Calculated properties

HSE06 hybrid DFT predicts that NaLiTiF6 in P312, #149 has an enthalpy of mixing ΔH_mix from the P-31m end members Li2TiF6 and Na2TiF6 of 16.01 meV per atom.